According to HSE, C on Hf's site near the interface of amorphous HfO2 on amorphous SiO2 (0.1 Å into the amorphous SiO2 from interface 2, at a site bonded to 7 O) (remark: one site in one model; shallow levels aren't counted; includes a wider rearrangement of the stack; its depth differs with its charge) has a stable charge state at the VBM of amorphous HfO₂ of 2 e and a q(E_F = E_CBM), a-HfO₂ of -4 e.

At the TASK level, a single oxygen vacancy flanked by 2 N that substitute for 2 O, near the interface of amorphous HfO₂ on amorphous Al₂O₃ (at a depth of 0.1 Å in amorphous Al₂O₃ from interface 1) (remark: one site in one model; shallow levels aren't counted; the defect moves or rebonds away from this site; includes a wider rearrangement of the stack; a more oxidized form may be more stable) shows a stable charge state at the VBM of amorphous HfO₂ of 6 e and a q(E_F = E_CBM), a-HfO₂ of -2 e.